Computed values

Mg4P2Se (P4/mmm), Sb substituting for Mg (next to 2 P and 2 Se), 1 in 16
functional: DFT (PBE)
substitutional energy: 0.85 eV